## hydrogen-passivated Si0.5Ge0.5(100)-2×1 surface with a single H bonded to every dimer atom, etch step (*Ge)(*Si)(*SiH)Ge(OH) + H2O(g) → (*Ge)(*SiH)Ge(OH)2 + *SiH (H2O breaking the Ge-Si back bond), Ge bound before reaction to one O (1.81 Å), two Si (2.40 and 2.48 Å) and another Ge (2.45 Å), of which the 2.40 Å bond breaks, 1.22 nm² in-plane cell
RPBE//r2SCAN+rVV10 results
remark: not checked against measurements; one random arrangement of the alloy
reactant adsorption energy (negative if bound): -0.02 eV
relative energy of the product (separated reactants = 0): 0.71 eV

## [Au(C3H3N2)2]⁻(aq), linear, singlet, ligand bound by 2 ring N; ligand, in any protonation state: imidazole
B3LYP-D4/C-PCM with 12 explicit outer waters results
⟨r(Au–N_ring)⟩: 2.025 Å
total number of HBs donated to the outer solvating waters: 0.00
number of HOH···solute hydrogen bonds from the outer waters: 3